Simulation summary

Sn₃Ge₄C in P3m1, under biaxial strain of -2.25% in the (101̄0) plane by GFN1-xTB (tight binding) -> E_strained − E_unstrained 5.876 meV/atom, mean biaxial stress (tension positive) -1.876 GPa
10H-ZnS, -1.5% uniaxial deformation along [112̄0] by Stillinger-Weber (force field) -> E_strained − E_unstrained 0.980 meV/atom, uniaxial tensile stress (negative in compression) -1.154 GPa
SnSiGe₂ in Pm, +4.5% shear deformation between [001] and [010] by GFN1-xTB (tight binding) -> E_strained − E_unstrained 4.471 meV/atom, shear stress σs 1.250 GPa
TiN in P63/mmc, +2% uniaxial strain along [11-20] by MEAM (force field) -> E_strained − E_unstrained 7.618 meV/atom, uniaxial tensile stress (negative in compression) 12.28 GPa
cubic TiBaO₃, +0.75% shear deformation between [110] and [001] by PBE+U -> E_strained − E_unstrained 0.274 meV/atom, shear stress σs 0.876 GPa
RhCu3Al8 in C2, +2.4% biaxial strain in the (001) plane by MACE-MPA-0 (machine-learned potential) -> E_strained − E_unstrained 8.586 meV/atom, mean biaxial stress (tension positive) 3.657 GPa
SnTiSr₂O₆ in P4/mmm, +4.5% shear deformation between [110] and [001] by PBEsol -> E_strained − E_unstrained 8.040 meV/atom, shear stress σs 4.507 GPa
WO₃ in Pm3̄m, -2.4% uniaxial deformation along [111] by PBEsol -> E_strained − E_unstrained 4.788 meV/atom, uniaxial tensile stress (negative in compression) -4.415 GPa
SnCoCu₂Se₄ in C2, under biaxial strain of +2% in the (001) plane by SevenNet-0 (machine-learned potential) -> E_strained − E_unstrained 4.221 meV/atom, mean biaxial stress (tension positive) 1.454 GPa
D023 Al₃Zr in I4/mmm, (001) in-plane biaxial strain of +2%, no out-of-plane cell relaxation by SevenNet-l3i5 (machine-learned potential) -> E_strained − E_unstrained 9.681 meV/atom, mean biaxial stress (tension positive) 4.222 GPa
Ga₂PAs in Pmn2₁, (001) in-plane biaxial strain of +2%, no out-of-plane cell relaxation by GFN1-xTB (tight binding) -> E_strained − E_unstrained 7.544 meV/atom, mean biaxial stress (tension positive) 2.511 GPa
beta-SrSi₂, under biaxial strain of +3% in the (110) plane by PET-OMat-S (machine-learned potential) -> E_strained − E_unstrained 15.31 meV/atom, mean biaxial stress (tension positive) 3.477 GPa
La3ScO6 in R-3, -0.5% biaxial strain in the (11-20) plane by PBE -> E_strained − E_unstrained 0.535 meV/atom, mean biaxial stress (tension positive) -0.947 GPa
Hg₂Cd₃S₂Te₃ in Cm, under biaxial strain of +3% in the (001) plane by Stillinger-Weber (force field) -> E_strained − E_unstrained 11.59 meV/atom, mean biaxial stress (tension positive) 2.025 GPa
TiHf₃CN₃ in P4mm, under biaxial strain of +2% in the (110) plane by MACE-MPA-0 (machine-learned potential) -> E_strained − E_unstrained 15.53 meV/atom, mean biaxial stress (tension positive) 10.39 GPa
IrRu₆ in P3̄m1, (101̄0) in-plane biaxial strain of +1.6%, no out-of-plane cell relaxation by GFN1-xTB (tight binding) -> E_strained − E_unstrained 12.04 meV/atom, mean biaxial stress (tension positive) 7.341 GPa